First-principles data

La$_{2}$Ni$_{3}$Al$_{5}$ (Cmc2$_{1}$) / DFT-r2SCAN / DOS(E$_{F}$) 0.65 per eV per atom
Co3NiAs12 (R-3) / DFT-r2SCAN / DOS(E$_{F}$) 0.29 per eV per atom
ZrBe$_{5}$ (P6/mmm) / DFT-r2SCAN / DOS(E$_{F}$) 0.27 per eV per atom
Co5RhPt6 (Immm) / DFT-r2SCAN / DOS(E$_{F}$) 0.50 per eV per atom
Rb2Hg2Bi (Immm) / r2SCAN+rVV10 / DOS(E$_{F}$) 0.30 per eV per atom
Y$_{5}$BiTe$_{5}$ (C2/m) / r2SCAN+rVV10 / DOS(E$_{F}$) 0.33 per eV per atom
SrRhGa$_{2}$ (Pnma) / DFT-r2SCAN / DOS(E$_{F}$) 0.26 per eV per atom
BaMgGa$_{2}$Si (Imm2) / DFT-r2SCAN / DOS(E$_{F}$) 0.20 per eV per atom
Ba$_{5}$Sn$_{2}$ (Ibam) / DFT-r2SCAN / DOS(E$_{F}$) 0.17 per eV per atom
thiospinel CuRh$_{2}$S$_{4}$ / DFT-r2SCAN / DOS(E$_{F}$) 0.75 per eV per atom
VMo$_{5}$Si$_{2}$ (P-4m2) / DFT-r2SCAN / DOS(E$_{F}$) 0.48 per eV per atom
Ca$_{8}$Cu$_{3}$In$_{4}$N$_{5}$ (Immm) / DFT-r2SCAN / DOS(E$_{F}$) 0.12 per eV per atom
Ba$_{2}$Au$_{5}$Ga$_{2}$ (P4/mmm) / DFT-r2SCAN / DOS(E$_{F}$) 0.33 per eV per atom
LaNiRhSnAs (P4/nmm) / DFT-r2SCAN / DOS(E$_{F}$) 0.57 per eV per atom
Ba6AgI5 (C2/m) / r2SCAN+rVV10 / DOS(E$_{F}$) 0.52 per eV per atom
Ba$_{9}$Nb$_{10}$O$_{30}$ (P-1) / DFT-r2SCAN / DOS(E$_{F}$) 0.24 per eV per atom
La$_{5}$Ni$_{4}$ (C2/m) / DFT-r2SCAN / DOS(E$_{F}$) 0.95 per eV per atom
K$_{8}$Na$_{3}$Tl$_{13}$ (R-3m) / DFT-r2SCAN / DOS(E$_{F}$) 0.20 per eV per atom
La3Ir2Pd2Ge4 (Immm) / DFT-r2SCAN / DOS(E$_{F}$) 0.57 per eV per atom
Mg2Zr2Pd3 (R3m) / DFT-r2SCAN / DOS(E$_{F}$) 0.40 per eV per atom
YCo$_{2}$Ga$_{5}$ (Immm) / DFT-r2SCAN / DOS(E$_{F}$) 0.48 per eV per atom
TiTa3N4 (Pm-3m) / DFT-r2SCAN / DOS(E$_{F}$) 0.42 per eV per atom
Ag$_{4}$HgCl$_{8}$ (P-1) / r2SCAN+rVV10 / DOS(E$_{F}$) 0.40 per eV per atom
Hf4SbAsP2 (P-6m2) / DFT-r2SCAN / DOS(E$_{F}$) 0.21 per eV per atom
Ca$_{3}$IrIn$_{3}$Sn$_{2}$ (P-62m) / DFT-r2SCAN / DOS(E$_{F}$) 0.68 per eV per atom
Fe$_{2}$RhAu (P4/mmm) / DFT-r2SCAN / DOS(E$_{F}$) 0.62 per eV per atom
Sr$_{8}$AsP$_{5}$ (I-4) / r2SCAN+rVV10 / DOS(E$_{F}$) 0.91 per eV per atom
VNi$_{3}$Ga$_{2}$ (P4/mmm) / DFT-r2SCAN / DOS(E$_{F}$) 0.58 per eV per atom
Hf$_{6}$Ni$_{2}$S (C2/m) / DFT-r2SCAN / DOS(E$_{F}$) 0.75 per eV per atom
Cu$_{2}$Cr$_{3}$TiS$_{8}$ (R-3m) / DFT-r2SCAN / DOS(E$_{F}$) 0.36 per eV per atom
CaRuRh$_{2}$Ga$_{4}$ (R-3m) / DFT-r2SCAN / DOS(E$_{F}$) 0.27 per eV per atom
ZnInGa (F-43m) / DFT-r2SCAN / DOS(E$_{F}$) 0.34 per eV per atom